## V3CN2 in R32
DFT (LDA) results
theoretical density: 6.363 g/cm³
mean nearest-neighbour distance: 2.043 Å
lattice constant a: 4.720 Å
c: 7.825 Å
mean bond length between the V site and its 6 nearest neighbours: 2.044 Å

## ordered Ba<sub>0.5</sub>Ca<sub>0.5</sub>ZrO<sub>3</sub> in P4/mmm, tetragonal
rigid-ion Morse (force field) results
cell volume per atom: 14 Å³/atom

## Mo<sub>3</sub>Ru<sub>5</sub> in R32, rhombohedral
PET-OMat-S (machine-learned potential) results
compression modulus: 264 GPa

## AlB5N6 in Amm2, at 4.5 GPa
DFT (LDA) results
electron effective mass: 0.47 mₑ